At the PBE0 level, La incorporated on the Zr sublattice adjacent to Nb incorporated on the Zr sublattice (La_Zr–Nb_Zr) in monoclinic zirconium dioxide (P2₁/c, No. 14) (remark: the host may rearrange around La_Zr–Nb_Zr(+2); the host may rearrange around La_Zr(+1)) shows a binding energy (positive if they attract) (La_Zr(+1) + Nb_Zr(+1) → La_Zr–Nb_Zr(+2)) of 0.14 eV.

At the r2SCAN level, the (101) Sr₃AlHO₄ surface (I4/mcm, No. 140) (top layer a half layer of HO₂, then Sr, O, SrAl, O, Sr, HO₂ and Sr) shows an outer atoms move out from slab middle (O) of -0.45 Å and an outer atoms move out from slab middle (H) of -0.10 Å.

According to r2SCAN with HSE06 band edges, Hg on the Zn site (Hg_Zn) in HgZn₂S₃ (Fdd2, No. 43) (8a site, fractional coordinates 0, 0, 0.5, growth limit where the defect forms most readily) has a formation energy with Fermi level in mid gap of 0.10 eV.

According to r2SCAN with HSE06 band edges, the S self-interstitial (Sᵢ) in NdCuS₂ (P2₁/c, No. 14) (at the allowed chemical potentials that minimize its formation energy) (remark: further charges may be stable) has a formation energy with Fermi level at valence band top (charge +2) of 2.18 eV, a formation energy with Fermi level at valence band top (charge +1) of 1.75 eV, a formation energy with Fermi level at valence band top (charge 0) of 1.51 eV and a formation energy with Fermi level at valence band top (charge -2) of 5.06 eV.

According to r2SCAN with HSE06 band edges, Mg incorporated on the Ga sublattice (Mg_Ga) in CdGa₄As₄S (R3m, No. 160) (3a site, fractional coordinates 0, 0, 0.6, growth limit where the defect forms most readily) has a formation energy with Fermi level in mid gap of 0.71 eV.

According to r2SCAN with HSE06 band edges, a vanadium monovacancy (v_V) in Ag₂VO₂(AsO₄) (P1̄, No. 2) (at the allowed chemical potentials that minimize its formation energy) (remark: further charges may be stable) has a formation energy with Fermi level at valence band top (charge -5) of 14.00 eV.

According to r2SCAN with HSE06 band edges, the In self-interstitial (Inᵢ) in AgIn(SO₄)₂ (C2/m, No. 12) (at the allowed chemical potentials that minimize its formation energy) (remark: further charges may be stable) has a formation energy with Fermi level in mid gap of 4.99 eV.

According to HSE06, a Sr monovacancy (V_Sr) in Ba₃SrZn₂W₂O₁₂ (R3m, No. 160) has a transition level above valence band (+2/-2) of 1.02 eV and a transition level below conduction band (+2/-2) of 3.46 eV.